Simulation summary

Within r2SCAN, NdIr2Si2 (space group No. 139) is found to have a mean atomic volume of 17.1 Å³/atom.

Within r2SCAN, V3Cu (space group No. 65) is found to have a formation enthalpy of 0.01 eV atom⁻¹.

Within r2SCAN+rVV10, C16H10N4O5 (space group No. 15) is found to have an occupation n_2p per C atom of 2.5, an occupied C 2p band center relative to the valence band maximum of -5.44 eV, an occupation n_1s per H atom of 0.6, an occupied H 1s band center relative to the valence band maximum of -6.78 eV, an occupation n_2p per O atom of 4.5 and an occupied O 2p band center relative to the valence band maximum of -4.46 eV.

Na3Mn2Se4 (space group No. 15) was studied in r2SCAN+rVV10, where its effective electron mass at 14° to the ab-plane normal equals 2.6 m₀, its electron effective mass along b equals 4.9 m₀ and its conduction-band effective mass at 14° from the a axis equals 11 m₀.

C6H18B3Cl6N3Si3 (space group No. 161) was studied in r2SCAN+rVV10, where its mean atoms-in-molecules (AIM) charge on N equals -1.91 e, its mean atoms-in-molecules (AIM) charge on H equals 0.11 e, its mean atoms-in-molecules (AIM) charge on Si equals 2.93 e, its mean atoms-in-molecules (AIM) charge on B equals 2.21 e, its mean atoms-in-molecules (AIM) charge on C equals -1.16 e and its mean atoms-in-molecules (AIM) charge on Cl equals -0.79 e.

Within r2SCAN+U, Li5PuO5 (space group No. 12) is found to have an average QTAIM atomic volume of Li of 3.4 Å³, an average QTAIM atomic volume of Pu of 14.3 Å³ and an average QTAIM atomic volume of O of 17.6 Å³.

MgNbFe4 (space group No. 216) was studied in r2SCAN (remark: metallic, and in good metals electrons carry most of the heat), where its bulk/shear modulus ratio equals 1.63, its P-wave velocity VP equals 6.12 km/s, its speed of sound (transverse waves) equals 3.55 km/s, its average acoustic velocity equals 3.94 km/s, its Debye temperature θD equals 493 K and its minimum lattice thermal conductivity equals 1.3 W/m-K.

ZrPd5Ge (space group No. 123) was studied in r2SCAN, where its real part ε1 of the complex permittivity for 633 nm light equals 11 and its imaginary part of the dielectric constant at a wavelength of 633 nm equals 34.

SrNiPd2In4 (space group R-3m) was studied in r2SCAN, where its magnitude of the Pd quadrupole coupling constant equals 3.31 MHz and its maximum palladium nuclear quadrupole resonance (NQR) frequency equals 0.992 MHz.

HfTa(PO4)3 (space group R3c) was studied in r2SCAN, where its mean atomic volume equals 14.7 Å³/atom.

Hf3Ni8Cu (space group No. 160) was studied in r2SCAN, where its nearest-neighbour Ni–Ni distance equals 2.36 Å, its minimum hafnium–nickel bond distance d_min equals 2.67 Å and its minimum nickel–copper bond distance d_min equals 2.71 Å.

Rb2Mg3ScF12 (space group R-3m) was studied in r2SCAN, where its mean atoms-in-molecules (AIM) charge on Rb equals 0.94 e, its mean atoms-in-molecules (AIM) charge on Mg equals 1.79 e, its mean atoms-in-molecules (AIM) charge on Sc equals 2.25 e and its mean atoms-in-molecules (AIM) charge on F equals -0.79 e.